DFT results

Calculations on MoFePtNi(100) surface (space group I-4m2, tetragonal) (d_slab = 3.6 Å) with BEEF-vdW yield a mean density of states in a window of roughly ±0.2 eV centred on E_F of 1.156 states/eV per atom, a spin polarization around the Fermi energy of -18.18 % and a largest atomic spin magnetic moment of 2.862 Bohr magnetons.

Calculations on Au4In3Sn3Sb2 (space group Cm, monoclinic) with HSEsol yield a mean density of states in a window of roughly ±0.4 eV centred on E_F of 0.344 states/eV per atom.

With HISS, we obtain for CoAg3Zn4(110) surface (space group P4/mmm, tetragonal) (d_slab = 10.1 Å) a work function of 4.42 eV.

Calculations on a neutral P-on-As antisite (next to 4 In) in In7GaP4As4 (space group Pmm2) (32-atom cell) with CAM-B3LYP yield a calculated largest spacing between adjacent energy levels near the Fermi level of 3.463 eV and a calculated ε(lowest unoccupied) − ε(highest occupied) of 3.463 eV.

With SevenNet-0 (machine-learned potential), we obtain for CoRh2Se3S (space group R-3m) a S-wave velocity of the polycrystalline material of 1.757 km/s and a θ_D^el of 223.9 K.

Calculations on Rb substituting for Cs in CsK2CoO2 (space group I4/mmm) (1 in 5) with r²SCAN+rVV10 yield a calculated largest spacing between adjacent energy levels near the Fermi level of 1.151 eV and a calculated ε(lowest unoccupied) − ε(highest occupied) of 1.151 eV.

Calculations on Ru3RhPt2(11-20) surface (space group P3m1, trigonal) (d_slab = 6.8 Å) with r²SCAN+D3(BJ) yield a mean density of states in a window of roughly ±0.2 eV centred on E_F of 1.338 states/eV per atom.

Calculations on potassium manganese chloride (space group P4/mbm, tetragonal) with HSE06 hybrid DFT (remark: not the ground state) yield a volume of 25.3 A^3/atom.